First-principles data

When the (010) surface plane of orthorhombic Al3PAs2 (#44) (6.0 Å slab) is calculated with HSE06@PBE, the calculated Eg (direct) is 1.214 eV.

When the (110) surface plane of tetragonal GaAgS2 (8.2 Å slab) is calculated with HSE06+D3(BJ)-ATM, the calculated Eg (direct) is 2.782 eV. In experiments on bulk GaAgS2 (I-42d), the band gap is 2.75 eV (298 K).

We ran DFT-PBE on the (100) surface plane of orthorhombic ordered Ge0.25Si0.75 (#42) (11.7 Å thick hydrogen-passivated film) and found that its calculated Eg (direct) is 0.954 eV.

When the (110) surface plane of tetragonal ordered RbCl0.5I0.5 (#123) (11.7 Å slab) is calculated with revPBE+D3(BJ), the calculated Eg (direct) is 4.056 eV.